DFT results

At the r²SCAN with semicore states level, an In atom (bonded to 5 O at 2.09 to 2.24 Å) in amorphous InGaZnO4 of low density (5.53 g/cm³) (defect-free, quenched sample 2) (remark: such values missed their lab check, which had only other elements; a learned potential made the glass) shows a ¹¹⁵In quadrupolar coupling constant C_Q of -236 MHz.